Simulation summary

KLiTa2O6 [R3], at 3 GPa
functional: PBE
mean electron mass: 1.09 m_e

Mg4CaO5 [Immm]
functional: PBE+D3
mean electron mass: 0.35 m_e

InB7N8 [Cmm2], at p = 4 GPa
functional: rev-vdW-DF2
remark: doubtful: the k-points may have missed a band edge, or a crossing of bands
mean electron mass: 0.86 m_e

Na3HF2 [C2/m], +1.6% uniaxial strain along [100], other dimensions held
functional: rev-vdW-DF2
mean electron mass: 1.02 m_e

TiMnO4 [Pmn2_1]
functional: r2SCAN
remark: not the ground state
mean electron mass: 2.54 m_e

ordered Sn0.25Si0.5Ge0.25O2 [P-1]
functional: LDA+U
mean electron mass: 0.33 m_e

Li2ZrTeO6 [R3], +0.8% (0001) biaxial strain
functional: PBE
mean electron mass: 0.77 m_e

Al4Ga3As7 [R3m], shear strain of +2.25% between the [1-100] and [0001] directions
functional: PBE
mean electron mass: 0.06 m_e